Task: estimate the DFT (PBEsol) result for the (10-10) surface of β-Cr2N (P-31m) (16.3 Å film).
Answer: surface energy 2.9 J/m2

Q: What does DFT (r2SCAN) give for the (001) surface of BiAsS3 (Pnma) (13.0 Å film)?
A: The surface energy is 0.2 J/m2.

Task: estimate the DFT (PBEsol) result for the (100) surface of LaAg2Al2 (I4/mmm) (9.0 Å film).
Answer: surface energy 1.3 J/m2

Q: What does PET-OMat-S (machine-learned potential) give for MnP-type WP(110) surface (d_slab = 4.2 Å)?
A: The surface energy is 1.9 J/m2.

Task: estimate the EAM (force field) result for Fe₂Co₃Pt₅(110) surface (P4/mmm) (d_slab = 7.6 Å).
Answer: surface energy 2.6 J/m2

Task: estimate the EAM (force field) result for CuAl₅(110) surface (Pmmm) (d_slab = 4.5 Å).
Answer: surface energy 1.0 J/m2

Q: What does LAK give for zinc-blende ZnTe(110) surface (d_slab = 17.1 Å) (remark: doubtful: it includes the strain energy of another functional's geometry)?
A: The surface energy is 0.3 J/m2.
As measured, the (110) surface of ZnTe (F-43m) has a surface energy of 0.56 J/m² ((110) face, fracture energy, fracture experiments).

Task: estimate the PET-OMat-S (machine-learned potential) result for the (11-20) surface of Mg2PbS3 (P-3m1) (9.5 Å film).
Answer: surface energy 0.6 J/m2

Q: What does hybrid DFT (HSE06) give for double perovskite Sr₂LuNbO₆(010) surface (d_slab = 5.8 Å)?
A: The surface energy is 1.0 J/m2.

Task: estimate the MEAM (force field) result for the (010) surface of CrCo2 (Cmcm) (19.1 Å film).
Answer: surface energy 1.9 J/m2

Task: estimate the DFT (PBEsol) result for MoMn₂Al(110) surface (P4/mmm) (d_slab = 6.2 Å) (remark: doubtful).
Answer: surface energy 2.6 J/m2

Q: What does DFT (PBEsol) give for CaAuInGa(010) surface (Cmc2₁) (d_slab = 10.5 Å)?
A: The surface energy is 0.8 J/m2.